monoclinic Na₅HCl₄ (space group C2/m, no. 12) | SevenNet-0+D3(BJ) (machine-learned potential) | cell volume per atom 20.5 Å3/atom